Simulation summary

As measured, ZnTe (F-43m) has an electron affinity of 3.5 eV (300 K).
Task: estimate the HSE06 result for the (100) surface plane of ZnTe (No. 136) (7.4 Å slab).
Answer: electron affinity (EA) 3.94 eV